Simulation summary

When a (10-10) surface slab of Sr3PdSn3Bi2 (about 14 Å thick (on the ordered crystal's own axes), with Ba for the outermost Sr) is calculated with r2SCAN, the near-Fermi-level density of states (DOS, window half-width ≈ 0.2 eV) is 0.315 states/eV per atom.
When a (001)-oriented surface of tetragonal Y5AuTe4 (space group I4/m) (9.1 Å film) is calculated with PBEsol, the near-Fermi-level density of states (DOS, window half-width ≈ 0.2 eV) is 0.699 states/eV per atom.
When the (10-10) surface of AuCuSn2 (space group P-3m1) (11.0 Å film) is calculated with r2SCAN+SOC, the near-Fermi-level density of states (DOS, window half-width ≈ 0.2 eV) is 0.433 states/eV per atom.
We ran HSE06 on a (100)-oriented surface of orthorhombic TaFeSi (space group Pnma) (6.1 Å film) and found that its near-Fermi-level density of states (DOS, window half-width ≈ 0.2 eV) is 0.290 states/eV per atom, its spin polarisation of the electronic states near the Fermi level is -16.89 % and its max. atomic spin moment ms is 3.175 Bohr magnetons.
When a two-dimensional structure of rhombohedral Hf2TiTe6 (space group R-3) (2 layers) is calculated with LDA (remark: doubtful: the k-mesh, or the interpolation on it, may be too coarse), the near-Fermi-level density of states (DOS, window half-width ≈ 0.2 eV) is 0.415 states/eV per atom.
When a (100)-oriented surface of tetragonal Pd2Al (space group I4/mmm) (13.2 Å film) is calculated with r2SCAN (remark: doubtful), the near-Fermi-level density of states (DOS, window half-width ≈ 0.2 eV) is 0.374 states/eV per atom.
We ran HSE06 on InSn (space group Pmmn) and found that its near-Fermi-level density of states (DOS, window half-width ≈ 0.2 eV) is 0.412 states/eV per atom and its average band velocity magnitude at EF is 12.14 10⁵ m/s.
We ran r2SCAN on a (110)-oriented surface of cubic ScHfRuCo (space group F-43m) (8.9 Å film) and found that its near-Fermi-level density of states (DOS, window half-width ≈ 0.2 eV) is 0.729 states/eV per atom.
We ran r2SCAN+SOC on orthorhombic LaPtGa2Al (space group Imm2) and found that its near-Fermi-level density of states (DOS, window half-width ≈ 0.2 eV) is 0.443 states/eV per atom.
When the (110) surface of ZrWO4 (space group I41/amd) (3.5 Å film) is calculated with MS0, the near-Fermi-level density of states (DOS, window half-width ≈ 0.2 eV) is 0.632 states/eV per atom.
When a (001) surface slab of Pt2NiCu3 (about 11 Å thick (on the ordered crystal's own axes), with Ru for the outermost Cu) is calculated with HSE06, the near-Fermi-level density of states (DOS, window half-width ≈ 0.2 eV) is 0.357 states/eV per atom, the spin polarisation of the electronic states near the Fermi level is -30.23 % and the max. atomic spin moment ms is 2.299 Bohr magnetons.
We ran r2SCAN+D3(BJ) on a two-dimensional structure of monoclinic HfSbTe4 (space group C2/m) (2 layers) and found that its near-Fermi-level density of states (DOS, window half-width ≈ 0.2 eV) is 0.365 states/eV per atom.
We ran r2SCAN+D3(BJ) on a (0001)-oriented surface of hexagonal Ca3Sn (space group P63/mmc) (8.3 Å film) and found that its near-Fermi-level density of states (DOS, window half-width ≈ 0.2 eV) is 0.436 states/eV per atom.
We ran LDA on a (101)-oriented surface of tetragonal NiCu2Al3 (space group P4/mmm) (11.2 Å film) and found that its near-Fermi-level density of states (DOS, window half-width ≈ 0.2 eV) is 0.338 states/eV per atom.
We ran PBEsol on a (11-20)-oriented surface of hexagonal CoCu2 (space group P-6m2) (7.4 Å film) and found that its near-Fermi-level density of states (DOS, window half-width ≈ 0.2 eV) is 0.836 states/eV per atom and its max. atomic spin moment ms is 1.817 Bohr magnetons.
When a (100)-oriented surface of tetragonal MoCoNi2Si5 (space group I-4m2) (3.8 Å film) is calculated with LDA, the near-Fermi-level density of states (DOS, window half-width ≈ 0.2 eV) is 0.907 states/eV per atom.